* rhombohedral Ba2 Ir1 Ni1 Zn6 (space group R-3m, #166), (11-20) facet, thickness t = 13.2 Å: LDA (remark: doubtful: it includes the strain energy of another functional's geometry) surface energy 1.40 J/m2
* cubic Ca4Al6O13 (tetracalcium trialuminate) (space group I-43m, #217), Ni dopant on an Al site, 1 out of 12: PBEsol substitution energy 6.98 eV
* monoclinic In2 N8 Sc3 Y3 (space group Pm, #6), neutral In-site vacancy (site 2 of 2), relative to the pure elements, supercell of 32 atoms: HSE06 (remark: doubtful: it includes the strain energy of another functional's geometry) defect formation energy 6.39 eV
* rhombohedral ordered Ta0.75Nb0.25S2 (space group R3m, #160): r²SCAN+rVV10 (remark: doubtful: it includes the strain energy of another functional's geometry) energy of formation -1.26 eV/atom
* TiAs (space group P213), (001) surface, 12.5 Å film: LDA density of states within about 0.4 eV of the Fermi level 0.647 states/eV per atom
* tetragonal Ca1 Pt5 Y4 (space group P4/mmm, #123): SOGGA (remark: doubtful: it includes the strain energy of another functional's geometry) energy of formation -1.03 eV/atom
* orthorhombic S2 Se1 Y2 (space group Immm, #71), Cl dopant on a S site, 1 out of 14: r²SCAN+D3(BJ)-ATM (remark: doubtful: it includes the strain energy of another functional's geometry) substitution energy 0.52 eV
* Sc2Ir6B (space group Fm-3m), (111) surface, 13.8 Å film: HSE12s density of states within about 0.2 eV of the Fermi level 0.547 states/eV per atom